{"compound": "H3Si–I bond insertion by SiH(NH2)", "method": "OrbMol (a learned potential, on PBE0 structures)", "binding energy of the complex [kJ/mol]": 12.74, "insertion barrier [kJ/mol]": 15.88, "reaction energy [kJ/mol]": -155.86}
{"compound": "H3Si–I bond insertion by AlH", "method": "CCSD(T) at the basis limit", "binding energy of the complex [kJ/mol]": 19.12, "insertion barrier [kJ/mol]": 24.54, "reaction energy [kJ/mol]": -191.28}
{"compound": "oxidative addition of the H3Si–OH bond to SiH2", "method": "OrbMol (a learned potential, on PBE0 structures)", "binding energy of the complex [kJ/mol]": 63.33, "insertion barrier [kJ/mol]": -32.81, "reaction energy [kJ/mol]": -208.83}
{"compound": "the insertion of GaH into H3Si-OH", "method": "ωB97M-V (PySCF, def2-TZVPD)", "binding energy of the complex [kJ/mol]": 24.46, "insertion barrier [kJ/mol]": 58.13, "reaction energy [kJ/mol]": -58.98}
{"compound": "oxidative addition of the H3Ge–NHSiH3 bond to AlI", "method": "OrbMol (a learned potential, on PBE0 structures)", "binding energy of the complex [kJ/mol]": 41.87, "insertion barrier [kJ/mol]": 42.59, "reaction energy [kJ/mol]": -172.62}
{"compound": "oxidative addition of the H3Ge–NH2 bond to SiI2", "method": "CCSD(T) at the basis limit", "binding energy of the complex [kJ/mol]": 108.00, "insertion barrier [kJ/mol]": -23.36, "reaction energy [kJ/mol]": -218.60}
{"compound": "H3Ge–Cl bond insertion by SiF2", "method": "OrbMol (a learned potential, on PBE0 structures)", "binding energy of the complex [kJ/mol]": 18.59, "insertion barrier [kJ/mol]": 51.87, "reaction energy [kJ/mol]": -158.65}
{"compound": "oxidative addition of the H3Sn–SbH2 bond to SiHF", "method": "ωB97M-V (PySCF)", "binding energy of the complex [kJ/mol]": 31.27, "insertion barrier [kJ/mol]": 15.74, "reaction energy [kJ/mol]": -161.71}
{"compound": "the insertion of SnHF into H3Si-PH2", "method": "OrbMol (a learned potential, on PBE0 structures)", "binding energy of the complex [kJ/mol]": 53.66, "insertion barrier [kJ/mol]": 116.43, "reaction energy [kJ/mol]": -55.73}
{"compound": "oxidative addition of the H3Si–OH bond to GeH2", "method": "OrbMol (a learned potential, on PBE0 structures)", "binding energy of the complex [kJ/mol]": 54.05, "insertion barrier [kJ/mol]": 18.39, "reaction energy [kJ/mol]": -100.47}
{"compound": "the insertion of GaF into H3Sn-I", "method": "ωB97M-V (PySCF)", "binding energy of the complex [kJ/mol]": 28.82, "insertion barrier [kJ/mol]": 81.85, "reaction energy [kJ/mol]": -36.78}
{"compound": "H3Si–Br bond insertion by SiHI", "method": "OrbMol (a learned potential, on PBE0 structures)", "binding energy of the complex [kJ/mol]": 30.92, "insertion barrier [kJ/mol]": 4.04}
{"compound": "oxidative addition of the H3Si–PH2 bond to SiH(OH)", "method": "OrbMol (a learned potential, on PBE0 structures)", "binding energy of the complex [kJ/mol]": 22.92, "insertion barrier [kJ/mol]": 49.75, "reaction energy [kJ/mol]": -164.10}
{"compound": "oxidative addition of the H3Sn–OH bond to Ga(GeH3)", "method": "CCSD(T) (Psi4, jul-cc-pV(D+d)Z)", "binding energy of the complex [kJ/mol]": 53.83, "insertion barrier [kJ/mol]": -28.19, "reaction energy [kJ/mol]": -149.97}
{"compound": "oxidative addition of the H3Si–SbH2 bond to CF(OCH3)", "method": "OrbMol (a learned potential, on PBE0 structures)", "binding energy of the complex [kJ/mol]": 12.37, "insertion barrier [kJ/mol]": 48.63, "reaction energy [kJ/mol]": -120.34}
{"compound": "oxidative addition of the H3Si–OH bond to CF2", "method": "OrbMol (a learned potential, on PBE0 structures)", "binding energy of the complex [kJ/mol]": 6.04, "insertion barrier [kJ/mol]": 52.27, "reaction energy [kJ/mol]": -126.03}
{"compound": "H3Si–Cl bond insertion by BCl", "method": "ωB97M-V (Psi4, def2-TZVPD)", "binding energy of the complex [kJ/mol]": 6.86, "insertion barrier [kJ/mol]": 25.15, "reaction energy [kJ/mol]": -234.78}
{"compound": "oxidative addition of the H3Si–NH2 bond to GeHF", "method": "MP2 (PySCF)", "binding energy of the complex [kJ/mol]": 74.36, "insertion barrier [kJ/mol]": 37.63, "reaction energy [kJ/mol]": -85.43}
{"compound": "H3Ge–Cl bond insertion by Ga(PH2)", "method": "ωB97M-V (Psi4, basis: jun-cc-pV(Q+d)Z)", "binding energy of the complex [kJ/mol]": 21.64, "insertion barrier [kJ/mol]": 45.33, "reaction energy [kJ/mol]": -130.72}
{"compound": "H3Sn–Cl bond insertion by SnH(CH3)", "method": "ωB97M-V (Psi4)", "binding energy of the complex [kJ/mol]": 41.33, "insertion barrier [kJ/mol]": -13.69, "reaction energy [kJ/mol]": -139.55}
{"compound": "oxidative addition of the H3CH2Si–OH bond to AlCl", "method": "CCSD(T) (PySCF, basis: jun-cc-pV(T+d)Z)", "binding energy of the complex [kJ/mol]": 31.15, "insertion barrier [kJ/mol]": 56.34, "reaction energy [kJ/mol]": -103.44}
{"compound": "oxidative addition of the H3Sn–PH2 bond to AlF", "method": "CCSD(T) at the basis limit", "binding energy of the complex [kJ/mol]": 10.94, "insertion barrier [kJ/mol]": 68.65, "reaction energy [kJ/mol]": -103.26}
{"compound": "H3Si–F bond insertion by AlF", "method": "OrbMol (a learned potential, on PBE0 structures)", "binding energy of the complex [kJ/mol]": 15.46, "reaction energy [kJ/mol]": -100.40}
{"compound": "the insertion of SiH(OH) into H3Si-SH", "method": "OrbMol (a learned potential, on PBE0 structures)", "binding energy of the complex [kJ/mol]": 24.87, "insertion barrier [kJ/mol]": 15.84, "reaction energy [kJ/mol]": -176.87}